DFT results

- underdense amorphous InGaZnO$_{4}$ of density 5.53 g/cm³, In atom (neighbours O at 2.05, 2.08, 2.11, 2.20 and 2.25 Å; nearest metal Zn at 3.01 Å; 4.55 Å from the defect) at an O vacancy (charge +1; the missing O was bonded to 3 In and 1 Ga; nearest metals In at 1.8 Å, Ga at 2.0 Å, In at 2.5 Å, In at 2.6 Å and Zn at 3.2 Å): r2SCAN (remark: not checked against measurements; a learned potential made the glass; this method's Ga and In couplings were 30 to 70% too small in two measured radicals; the isotropic part lacks core polarization; this form is never the stable one in HSE06) isotropic ¹¹⁵In hyperfine coupling 53.2 MHz, principal ¹¹⁵In hyperfine value (smallest in size) 51.8 MHz, principal ¹¹⁵In hyperfine value (middle in size) 52.6 MHz, principal ¹¹⁵In hyperfine value (largest in size) 55.1 MHz
- a-In–Ga–Zn–O with cation ratio In:Ga:Zn = 1:2:1, In atom (neighbours O at 2.09, 2.14, 2.16, 2.18, 2.21 and 2.31 Å; nearest metal In at 3.16 Å; 4.62 Å from the defect) at an O vacancy (charge +1; the missing O was bonded to 1 In, 2 Ga and 1 Zn; nearest metals Ga at 1.8 Å, In at 1.9 Å, Ga at 2.5 Å, Zn at 2.6 Å and Ga at 3.8 Å): HSE06 on r²SCAN geometries (remark: not checked against measurements; a learned potential made the glass; this method's Ga and In couplings were 30 to 70% too small in two measured radicals; the isotropic part lacks core polarization; this form is never the stable one in HSE06) isotropic ¹¹⁵In hyperfine coupling 70.7 MHz, principal ¹¹⁵In hyperfine value (smallest in size) 67.8 MHz, principal ¹¹⁵In hyperfine value (middle in size) 68.1 MHz, principal ¹¹⁵In hyperfine value (largest in size) 76.1 MHz